Computed values

AlCaCu (Pnma); PBEsol; bulk modulus 63 GPa
V4CoRu3 (Im-3m); HSEsol (remark: doubtful: the cells may be in different spin or electronic states, so their differences needn't come from the stated change); energy of mixing from VRu and VCo in the Pm-3m structure -78.76 meV/atom